monoclinic HfO<sub>2</sub>(001) sandwiched between TaN(001) electrodes, Hf atom (bonded to 4 O at 2.01 to 2.10 Å, 1 H at 2.29 Å and 1 N at 2.43 Å; bonded to the added H; 2.5 Å into the monoclinic HfO2(001) from the electrode's outer plane) at interstitial H (1.8 Å into the monoclinic HfO2(001) from the electrode's outer plane) in a stack | r2SCAN ΔSCF (remark: atoms' shifts narrowly missed their lab check; one small model of the interface; the stack has a lower, rebuilt form; a final state screened by an electron from the metal, up to 1 eV under the poorly screened one; the oxide's binding energies are probably too high) | difference of the Hf 4f binding energy from that of gaseous HfF4 (the solid's counted from the Fermi level, and the gas's from the vacuum level) -7.86 eV